First-principles data

hydroxyl-covered monoclinic HfO2(-111) with OH densities of 2.3 nm⁻² (terminal) and 2.3 nm⁻² (bridging), surface Hf atom (bonded to 6 O, and to F of the adsorbate; 1.6 Å below the adsorbate-free surface's top heavy atom; one of 2 alike) beside intact adsorbed TaF5, adsorbed at an areal density of 0.76/nm² by PBEsol ΔSCF on r²SCAN+rVV10 geometries (remark: its lab check passed, but had no case like this; partly dissociated, with a bond stretched by over 18%; its calibration, in a metal, may not carry over; a bond of the surface opens; less sure for a transition metal in a compound) => Hf 4f7/2 core ionization energy (relative to the vacuum level of the surface with no adsorbate, calibrated using one experimental peak) 21.35 eV